First-principles data

hexagonal tungsten silicide
functional: DFT (LDA)
remark: doubtful: it includes the strain energy of another functional's geometry
energy relative to the MoSi2 type structure: 67.00 meV/atom